We ran PBE on Ga3PAs2 [P3m1] and found that its lattice parameter a is 3.993 Å, its unit cell dimension c is 19.75 Å, its mass density is 4.749 g cm⁻³, its average nearest-neighbor distance ⟨dNN⟩ is 2.438 Å, its shortest P–neighbor distance in the first coordination shell is 2.396 Å and its first-shell P bond distance (max.) is 2.430 Å.
When Al3Si6N11 [P4bm] is calculated with PBEsol, the hole conductivity effective mass (directional harmonic mean) is 1.242 mₑ.
We ran PBE on indium(II) telluride (InTe) [Fm-3m] (at a pressure of 6 GPa) and found that its near-Fermi-level density of states (DOS, window half-width ≈ 0.2 eV) is 0.430 states/eV per atom.
When Ba3Gd2Al5Sn [P-6m2] is calculated with PBE+U, the magnetic moment per atom is 1.38 μ_B/atom.
We ran PBEsol on Sc2AlGaO6 [R3] and found that its V/N is 10.3 Å^3/atom.
When Ba3In2O6 [I4/mmm] (biaxial ε∥ = -0.8%, (100) plane) is calculated with PBE, the effective mass of electrons is 0.31 mₑ.
We ran MACE-MPA-0 (machine-learned potential) on NdLa [R-3m] (biaxial ε∥ = -1.5%, (0001) plane) and found that its V/N is 35.3 Å^3/atom.
When Ga4As3F3 [C2] is calculated with PBEsol+D3(BJ) (remark: doubtful: it includes the strain energy of another functional's geometry), the E_form is -0.93 eV per atom.
We ran PBEsol on TaNb2P3 [Immm] and found that its near-Fermi-level density of states (DOS, window half-width ≈ 0.2 eV) is 0.661 states/eV per atom.
We ran PET-OMAD-S (machine-learned potential) on Hf5ZrN6 [C2/m] (biaxial ε∥ = -2%, (001) plane) and found that its strain-induced change in total energy is 12.08 meV atom⁻¹ and its average in-plane stress (tensile positive) is -8.083 GPa.
When Al5P3AsSb [Cm] (constrained to the Ga5P3AsSb lattice) is calculated with r2SCAN, the calculated smallest direct gap is 1.104 eV.
We ran LDA on nickel monoaluminide (NiAl) [P6_3/mmc] and found that its near-Fermi-level density of states (DOS, window half-width ≈ 0.2 eV) is 0.312 states/eV per atom.